monoclinic ZrO₂ / DFT-PBE / enthalpy of formation: -3.46 eV/atom [measured: formation enthalpy = -258.1 kcal/mol (monoclinic)]
PbTiO₂S (No. 123) / PW91 (remark: doubtful: it includes the strain energy of another functional's geometry) / enthalpy of formation: -1.75 eV/atom
Pb₂ZrTiO₆ (No. 225) / AM05 (remark: doubtful: it includes the strain energy of another functional's geometry) / enthalpy of formation: -2.46 eV/atom
BP (No. 187) / PET-OMat-S (machine-learned potential) / enthalpy of formation: 0.90 eV/atom [measured: BP (phase not stated): formation enthalpy = -27.6 kcal/mol (298 K, crystalline, fluorine bomb calorimetry)]
2H-SiGe / DFT-PBEsol / enthalpy of formation: 0.04 eV/atom
La₃YN (No. 221) / DFT-r2SCAN (remark: doubtful: it includes the strain energy of another functional's geometry) / enthalpy of formation: -0.57 eV/atom
Sn2Ge2SSe3 (Pm) / rev-vdW-DF2 / enthalpy of formation: -0.39 eV/atom
CuGaSe₂ (No. 123) / DFT-PBEsol / enthalpy of formation: -0.27 eV/atom [measured: CuGaSe2 (I-42d): formation enthalpy = -316.6 kJ/mol]